First-principles data

[rev-vdW-DF2] pristine Ni(111), ordered monolayer of the phosphonic acid C7H9O3P (R-PO(OH)2 → RPO3H* + ½ H2, R = benzyl), 3.85 molecules per nm², 2 per cell (remark: this kind of calculation missed its lab check): ML thickness (top atom of uncoated substrate to top atom of film, leaving out H) = 7.2 Å
[rev-vdW-DF2] clean rutile TiO2(110) slab, ordered monolayer of the carboxylic acid C13H26O2 (R-COOH → RCOO* + H*, R = dodecyl, H* on a surface anion), 3.49 molecules per nm², 2 per cell (remark: this kind of calculation missed its lab check; sensitive to the slab's thickness): ML thickness (top atom of uncoated substrate to top atom of film, leaving out H) = 11.4 Å
[rev-vdW-DF2] pristine Al(111), ordered monolayer of the phosphonic acid C10H6F17O3P (R-PO(OH)2 → RPO3* + H2, R = 1H,1H,2H,2H-perfluorodecyl), 2.42 molecules per nm², 1 per cell (remark: this kind of calculation missed its lab check): ML thickness (top atom of uncoated substrate to top atom of film, leaving out H) = 12.1 Å
[rev-vdW-DF2] theta-TaN(0001) terminated by Ta, ordered monolayer of the carboxylic acid C11H5F17O2 (R-COOH → RCOO* + ½ H2, R = 1H,1H,2H,2H-perfluorodecyl), 3.36 molecules per nm², 1 per cell (remark: this kind of calculation missed its lab check; a carboxylate has bent over, and binds through its carbon too): ML thickness (top atom of uncoated substrate to top atom of film, leaving out H) = 13.6 Å
[rev-vdW-DF2] pristine Pt(111), ordered monolayer of the carboxylic acid C7H6O2 (R-COOH → RCOO* + ½ H2, R = phenyl), 5 molecules per nm², 2 per cell (remark: this kind of calculation missed its lab check): ML thickness (top atom of uncoated substrate to top atom of film, leaving out H) = 7.0 Å
[rev-vdW-DF2] clean (100) facet of TiN, ordered monolayer of the carboxylic acid C12H22O2 (R-COOH → RCOO* + ½ H2, R = undec-10-enyl), 3.74 molecules per nm², 1 per cell (remark: this kind of calculation missed its lab check): ML thickness (top atom of uncoated substrate to top atom of film, leaving out H) = 11.9 Å
[rev-vdW-DF2] bare Ti(0001), ordered monolayer of the amine C4H11N (R-NH2 → RNH2*, R = butyl), 4.49 molecules per nm², 1 per cell (remark: this kind of calculation missed its lab check; r2SCAN+rVV10's magnetism here may be an artefact; without spin, though the layer may be magnetic): ML thickness (top atom of uncoated substrate to top atom of film, leaving out H) = 7.1 Å
[rev-vdW-DF2] pristine Rh(111), ordered monolayer of the sulfonic acid C4H10O3S (R-SO3H → RSO3* + ½ H2, R = butyl), 4.02 molecules per nm², 1 per cell (remark: this kind of calculation missed its lab check): ML thickness (top atom of uncoated substrate to top atom of film, leaving out H) = 7.0 Å